| crystal | system | functional | remark | out-of-plane IR intensity per cell [km/mol] |
|---|---|---|---|---|
| SiO2 (amorphous, surface OH: 4.1 nm⁻²) | band of the umbrella of CH3 bonded to C (mixed with the wag of CH2 bonded to C and N; 2 modes per cell) at the reacting site before the step (O)2Hf(NEtMe)2* + H2O → (O)2Hf(NEtMe)(OH)* + HNEtMe (earlier: Hf(NEtMe)4 binds at O-H and loses NEtMe as HNEtMe, then the grafted group loses NEtMe as HNEtMe to another O-H), 1.5 nm² supercell | GGA-PBEsol | not checked against measurements; one small patch, and a learned potential made the glass | 5.7 |
| (110)-oriented silicon with hydrogen surface termination outside the reaction site | band of the wag of SiH2 bonded to Cl and Ge (one mode per cell) at the reacting site after the step SiH2Cl2(g) → SiH2Cl* + Cl* (at two bonded surface atoms (bare Si and bare Ge)), 1.3 nm² supercell | rev-vdW-DF2 | not checked against measurements; the product may have lower forms | 84 |